Simulation summary

PBEsol run on TaTlRa₂O₆ (Fm3̄m, #225), (110) facet, 9.0 Å thin film (remark: doubtful: the cell isn't fully relaxed) finished: surface energy = 1.08 J m-2